a suspended 8-cation-layer-thick membrane cut parallel to the (101) plane of polar orthorhombic HfO$_2$ (Pmn2_1) (Miller indices based on a 3.4 × 5.1 × 3.8 Å unit cell, unpassivated, surfaces named according to the polarization before relaxation) was studied in r2SCAN+rVV10 (remark: not checked against measurements; the film left that phase as it relaxed, and what it became depends on the search), where its average M–O_2c bond length on the positive polar face equals 2.01 angstrom, its avg. Bader charge of O (CN = 2, +P surface) equals -1.27 e, its average M–O_3c bond length on the positive polar face equals 2.08 angstrom and its avg. Bader charge of O (CN = 3, +P surface) equals -1.31 e.